First-principles data

PET-MAD-S 1.6 (machine-learned potential) gives mercury sulfide (space group P6₃mc) a softest optical mode frequency at q = 0 (negative if unstable) of 17.89 1/cm.

GGA-PBEsol gives an atomically thin sheet of GeSe₂Sn (+0.8% in-plane uniaxial strain perpendicular to the shortest lattice vector) a softest optical mode frequency at q = 0 (negative if unstable) of 58.82 1/cm.